First-principles data

Calculations on the bcc Mo(110) / 7.2 Cl atoms per nm² / hcp Ru(0001) junction (stack order bottom → top, 14:15 coincidence-lattice match, strained by at most 1.4%, twist angle 11° between consecutive crystals' close-packed rows) with r²SCAN (remark: an idealized interface; a lower structure may exist) yield a net Bader charge per unit area of the Cl of -4.4 e/nm².